{"formula": "amorphous InGaZnO4 with a low mass density of 5.24 g cm⁻³", "case": "In atom (bonded to 5 O; to 6 O without the defect; 3.37 Å from the defect) at an O vacancy holding one H (charge -1; as H on metal; the missing O was bonded to 2 In and 1 Ga; nearest metals In at 1.6 Å, In at 2.0 Å, In at 2.9 Å, In at 3.5 Å and Ga at 3.5 Å)", "xc": "r²SCAN", "remark": "such values missed their lab check, which had only other elements; a learned potential made the glass; metals trap two of the electrons, and in HSE06 such forms are almost never as stable as charge +1", "C_Q(¹¹⁵In) [MHz]": 282, "quadrupolar asymmetry": 0.69}
{"formula": "single Zn adatom on suspended graphene containing a divacancy with its 4 edge atoms alternately replaced by N and O", "xc": "RPBE on r2SCAN+rVV10 geometries", "remark": "not checked against measurements; leaving the opening costs more", "cross-layer diffusion barrier from the global-minimum site [eV]": 0.22}
{"formula": "indium zinc oxide (amorphous, 1 In per 2 Zn)", "case": "O atom (bonded to 2 In and 2 Zn; 2.74 Å from the defect) at an O vacancy holding one H (charge +1; as H on metal; the missing O was bonded to 3 In and 1 Zn; nearest metals Zn at 2.1 Å, In at 2.1 Å, In at 2.6 Å, In at 3.1 Å and In at 3.2 Å)", "xc": "r²SCAN", "remark": "such values missed their lab check; a learned potential made the glass", "nuclear quadrupole coupling constant C_Q of ¹⁷O [MHz]": 2.46, "quadrupolar asymmetry": 0.39}
{"formula": "OH-terminated amorphous SiO2 (4.1 OH nm⁻²)", "case": "reaction O-H* + MoCl5 → O-MoCl4* + HCl at a full inhibitor layer of phenylphosphonic acid (bound by PhPO3H2 + OH* → PC6H6O3* + H2O; 3.4 per nm²), less one molecule per cell,, 1.45 nm² cell, gas at 10 Pa", "xc": "transition-state theory on optB88-vdW//r2SCAN+rVV10", "remark": "not checked against measurements; from a constrained structure, not a true saddle; one patch of a glass that a learned potential made; the slab has a lower form; with estimated vibrations", "log10 of the net rate per site in s⁻¹ at 250 °C, for this reaction in the absence of competing ones": -9.4, "log10 of the net rate per site in s⁻¹ at 400 °C, for this reaction in the absence of competing ones": -4.5, "log10 of the net rate per site in s⁻¹ at 550 °C, for this reaction in the absence of competing ones": -3.2}
{"formula": "amorphous Al2O3 with a surface OH density of 7.2 nm⁻²", "case": "C atom (bonded to 2 O and C) of intact adsorbed tBuCOOH, coverage 0.90 per nm²", "xc": "r2SCAN+rVV10", "remark": "one small patch, and a learned potential made the glass; the surface is metastable, as it has a lower form", "d_min(C–O) [angstrom]": 1.24, "maximum C–O bond length [angstrom]": 1.31, "C-C bond distance [angstrom]": 1.51, "vertical offset Δz from the highest non-H atom of the pre-adsorption surface [angstrom]": 0.6}
{"formula": "Cu2O(100) with 5.6 bridging OH per nm² (a model of copper's native oxide)", "case": "MoCl5 adsorbed on a full inhibitor layer of acetic acid (bound by AcOH + OH* → C2H3O2* + H2O; 5.6 per nm²), less one molecule per cell,, 1.43 nm² cell", "xc": "HSE06-D3(BJ)//r2SCAN+rVV10", "remark": "not checked against measurements", "adsorption energy of the intact molecule, negative when bound [eV]": -1.52}
{"formula": "wurtzite AlN (11-20) slab model (space group P63mc, 10 cation layers, no substrate)", "case": "with 3 HF taken up on each face per 27 Å² cell", "xc": "PBEsol on r2SCAN+rVV10 geometries", "remark": "not checked against measurements", "surface energy γ (mean of both faces, relative to the crystal and free HF at 0 K) [J m⁻²]": -1.71, "total energy referenced to the bulk P63mc wurtzite crystal and isolated HF molecules (T = 0 K) [meV per cation]": -284.7, "total-energy change on adsorption per HF added to the pristine slab (negative if stabilizing) [eV]": -2.307}
{"formula": "copper", "sg": "Fm-3m", "case": "(111) cleavage through a layer of substitutional Sb on Cu sites, 4.52 Sb per nm² or 1 per 4 primitive cells of the plane, neutral cell, cut between atomic planes 2.06 Å apart", "xc": "r²SCAN", "ideal work of separation (rigid, fully separated) [J m⁻²]": 2.021}